First-principles data

| Compound | Case | Method | Remark | Result |
|---|---|---|---|---|
| the reaction CH3OH* → CH3* + OH* on Ir(111) precovered with 9.7 O per nm² | 1.03 nm² cell | rev-vdW-DF2 | this method missed its lab check on clean surfaces' barriers; the layer rearranges into a higher form than its reference, and a lower one may exist; the barrier may be too high, as the path starts above the reactants' lowest state; the search may have missed a lower arrangement of the layer | activation energy (E$_a$) relative to the adsorbed reactant state 2.30 eV; reverse activation barrier from the separately adsorbed products 1.61 eV |
| surface reaction NH$_3$_ads → NH$_2$_ads + H_ads on Mo(110) with 1.8 × 10¹⁴ cm⁻² of preadsorbed CH$_2$CHCHCH$_2$ | 1.12 nm² of surface per periodic cell | r2SCAN+rVV10//rev-vdW-DF2 | the same calculation in rev-vdW-DF2 missed its lab check on clean surfaces' barriers; the layer has a lower arrangement that the search missed | activation energy (E$_a$) relative to the adsorbed reactant state 0.76 eV; reverse activation barrier from the separately adsorbed products 2.04 eV; ΔΔE_TS (covered − clean, each vs. gas phase) 0.12 eV |
| Zr(CH$_3$O)(CH$_3$)* splitting into Zr(CH$_3$O)* and CH$_3$* on the (110) facet of D0₂₃-ZrAl$_3$, Al-terminated | - | rev-vdW-DF2 | this method missed its lab check; the saddle has no imaginary mode on a rigid slab | activation energy (E$_a$) relative to the adsorbed reactant state 0.77 eV |
| reaction AlH3(N(CH3)3)* → AlH3* + N(CH3)3* on Al-terminated θ-CuAl2(001) precovered with 21.9 Cu per nm² | 1.46 nm² of surface per periodic cell | rev-vdW-DF2 | this method missed its lab check on clean surfaces' barriers; the surface itself rearranges; the layer rearranges into a lower form than its reference; an adsorbed state may be short-lived; it may split as it lands; the layer has a lower arrangement that the search missed; counts from the reactant's rearranged layer; the layer is metastable | activation energy (E$_a$) relative to the adsorbed reactant state 0.76 eV |
| OH* → H* + O* on C-precovered Rh(211) (7.5 C/nm²) | 1.07 nm² of surface per periodic cell | r2SCAN+rVV10//rev-vdW-DF2 | the same calculation in rev-vdW-DF2 missed its lab check on clean surfaces' barriers; the surface itself rearranges; the search may have missed a lower arrangement of the layer; may include a further rebuilding of the surface; the slab's lower magnetic state isn't used | activation energy (E$_a$) relative to the adsorbed reactant state 1.35 eV; reverse activation barrier from the separately adsorbed products 1.33 eV; ΔΔE_TS (covered − clean, each vs. gas phase) 0.75 eV |
| the reaction Ni(EtCp)2* → Ni(EtCp)* + (EtCp)* on Ni/Si-terminated NiSi(111) precovered with 2.6 Si per nm² | 1.54 nm² cell | RPBE//rev-vdW-DF2 | DFT didn't follow the whole path | activation energy (E$_a$) relative to the adsorbed reactant state 1.61 eV; TS energy vs. gas-phase reactant 1.27 eV |
| CH$_2$C(C)C(C)CH$_2$* → 2 CH$_2$CC* on Al/Ru-terminated RuAl(110) | - | rev-vdW-DF2 | this method missed its lab check | activation energy (E$_a$) relative to the adsorbed reactant state 1.01 eV |
| reaction AlH3(N(CH3)3)* → AlH2(N(CH3)3)* + H* on Al/Sc-terminated Al3Sc(111) precovered with 2.5 (MeCp) per nm² | 2.03 nm² of surface per periodic cell | optB88-vdW//rev-vdW-DF2 | the same calculation in rev-vdW-DF2 missed its lab check on clean surfaces' barriers; the surface itself rearranges; the layer rearranges into a higher form than its reference, and a lower one may exist; it may split as it lands; may include a further rebuilding of the surface | activation energy (E$_a$) relative to the adsorbed reactant state 0.35 eV |
| *Hf(NH$_2$)F$_4$ → *Hf(NH$_2$)F$_3$ + *F on the Hf/N-terminated HfN(100) facet | - | rev-vdW-DF2 | this method missed its lab check | activation energy (E$_a$) relative to the adsorbed reactant state 1.36 eV |
| the reaction Co(acac)3* → Co(acac)2* + acac* on Co/Si-terminated CoSi(100) precovered with 2.6 CH3 per nm² | 1.56 nm² cell, acac: acetylacetonate | RPBE//rev-vdW-DF2 | the surface itself rearranges; DFT didn't follow the whole path; an earlier saddle may be higher; the reactant is unbound in this method, so this means little | activation energy (E$_a$) relative to the adsorbed reactant state 1.30 eV |
| the reaction Si3H8* → SiH3SiH2SiH2* + H* on Si-terminated CoSi2(111) precovered with 1.8 PF3 per nm² | 1.12 nm² cell | optB88-vdW//rev-vdW-DF2 | the same calculation in rev-vdW-DF2 missed its lab check on clean surfaces' barriers | activation energy (E$_a$) relative to the adsorbed reactant state 0.64 eV; reverse activation barrier from the separately adsorbed products 1.19 eV; TS energy vs. gas-phase reactant -0.12 eV |
| reaction Ru(EtCp)2* → Ru(EtCp)* + (EtCp)* on Ru(10-15) precovered with 1.2 (EtCp) per nm² | 1.69 nm² of surface per periodic cell | rev-vdW-DF2 | this method missed its lab check on clean surfaces' barriers; an adsorbate's ring lies on the surface, and has nearly left its metal; an adsorbed state may be short-lived; the barrier may be far too high, as the path may not begin at the reactant's lowest pose | activation energy (E$_a$) relative to the adsorbed reactant state 0.38 eV |
| elementary step MoP(PF$_3$)$_2$* → Mo(PF$_3$)$_2$* + P* on β-Mo$_2$N(001) (Mo/N termination) | - | RPBE//rev-vdW-DF2 | the saddle has no imaginary mode on a rigid slab | activation energy (E$_a$) relative to the adsorbed reactant state 0.25 eV |
| reaction Al(hfac)(CH3)* → Al(CH3)* + hfac* on Al/Cu-terminated η2-CuAl(001) (axes b < c < a) | hfac: hexafluoroacetylacetonate | r2SCAN+rVV10//rev-vdW-DF2 | the same calculation in rev-vdW-DF2 missed its lab check; a lower path, on which other bonds change too, may exist | activation energy (E$_a$) relative to the adsorbed reactant state 2.19 eV |
| CH$_3$CH$_2$CH$_2$CH$_2$* → CH$_3$CH$_2$CH$_2$CH* + H* on the Si/Ti-terminated C54-TiSi$_2$(131) surface (lattice parameters a < b < c) | - | rev-vdW-DF2 | this method missed its lab check | activation energy (E$_a$) relative to the adsorbed reactant state 0.78 eV |
| splitting of SiIOH* into OH* and SiI* on the Mo$_5$Si$_3$(110) surface with silicon as the outermost layer | - | RPBE//rev-vdW-DF2 | the barrier may be too low, as DFT didn't follow the whole path | activation energy (E$_a$) relative to the adsorbed reactant state 0.89 eV |
| reaction CH4* → CH3* + H* on Ni-terminated δ-Ni2Si(100) (axes b < a < c) precovered with 7.6 CH3 per nm² | 1.05 nm² of surface per periodic cell | RPBE//rev-vdW-DF2 | the layer rearranges into a higher form than its reference, and a lower one may exist; the search may have missed a lower arrangement of the layer | activation energy (E$_a$) relative to the adsorbed reactant state 2.65 eV; reverse activation barrier from the separately adsorbed products 0.24 eV; TS energy vs. gas-phase reactant 2.70 eV; ΔΔE_TS (covered − clean, each vs. gas phase) 1.70 eV |
| SiH$_2$Cl$_2$* → SiH$_2$Cl* + Cl* on Si-terminated NbSi$_2$(10$\bar{1}$2) with 13.7 Si/nm² preadsorbed | 1.53 nm² of surface per periodic cell | r2SCAN+rVV10//rev-vdW-DF2 | the same calculation in rev-vdW-DF2 missed its lab check on clean surfaces' barriers; the layer has a lower arrangement that the search missed | activation energy (E$_a$) relative to the adsorbed reactant state 0.60 eV; TS energy vs. gas-phase reactant 0.17 eV |
| the reaction Ni(tmeda)Cl2* → Ni(CH3N(CH2)CH2CH2N(CH3)CH3)Cl2* + H* on Al/Ni-terminated NiAl(110) precovered with 3.0 CH3CH(CH2)CH3 per nm² | 1.64 nm² cell, tmeda: tetramethylethylenediamine | rev-vdW-DF2 | this method missed its lab check on clean surfaces' barriers; the barrier may be far too high, as the path may not begin at the reactant's lowest pose; the barrier may be too low, as DFT didn't follow the whole path | activation energy (E$_a$) relative to the adsorbed reactant state 1.81 eV; TS energy vs. gas-phase reactant 0.57 eV; ΔΔE_TS (covered − clean, each vs. gas phase) 0.84 eV |
| reaction TiCpCl3* → Ti(cyclo[CCHCHCHCH])Cl3* + H* on Al-terminated γ-TiAl(110) precovered with 3.7 CH3CH(CH2)CH3 per nm² | 1.37 nm² of surface per periodic cell | RPBE//rev-vdW-DF2 | the surface itself rearranges; may include the slab's own magnetism; the layer rearranges into a higher form than its reference, and a lower one may exist; may include a further rebuilding of the surface; the reactant is unbound in this method, so this means little | activation energy (E$_a$) relative to the adsorbed reactant state 3.76 eV |
| reaction NiO(tmeda)* → NiO* + tmeda* on Ni(111) | tmeda: tetramethylethylenediamine | rev-vdW-DF2 | this method missed its lab check; the saddle has no imaginary mode on a rigid slab; DFT didn't follow the whole path | activation energy (E$_a$) relative to the adsorbed reactant state 1.60 eV |
| the reaction HCl* → Cl* + H* on Si-terminated PtSi(011) (axes b < a < c) precovered with 10.1 Si per nm² | 1.58 nm² cell | optB88-vdW//rev-vdW-DF2 | the same calculation in rev-vdW-DF2 missed its lab check on clean surfaces' barriers | activation energy (E$_a$) relative to the adsorbed reactant state 0.06 eV; reverse activation barrier from the separately adsorbed products 1.68 eV; TS energy vs. gas-phase reactant -0.32 eV; ΔΔE_TS (covered − clean, each vs. gas phase) -0.21 eV |
| elementary step Al(CH$_3$)$_2$Cl* → Al(CH$_3$)$_2$* + Cl* on the Al termination of Al$_3$Ti(110) at 15.0 nm⁻² F precoverage | 1.4 nm² of surface per periodic cell | RPBE//rev-vdW-DF2 | the surface itself rearranges; the layer rearranges into a higher form than its reference, and a lower one may exist; the layer has a lower arrangement that the search missed; may include a further rebuilding of the surface; only an estimate, as no saddle converged | activation energy (E$_a$) relative to the adsorbed reactant state 0.09 eV |
| CH$_2$CO* dissociating into CH$_2$* and CO* on Si-terminated RhSi (MnP type) (011) (indexed with b < a < c) precovered with 15.2 Si per square nanometre | 1.58 nm² of surface per periodic cell | rev-vdW-DF2 | this method missed its lab check on clean surfaces' barriers | activation energy (E$_a$) relative to the adsorbed reactant state 1.85 eV; TS energy vs. gas-phase reactant -0.07 eV |